Calculated properties

When NaCl-type AlN with 12.5% Sr and 12.5% Ti substitution on the cation sublattice (unstressed, disorder represented by a single Al36Sr6Ti6N48 quasirandom cell) is calculated with r2SCAN+rVV10 (remark: this method missed its lab check), the energy difference from the wurtzite phase, E − E_wurtzite is 357.7 meV per formula unit.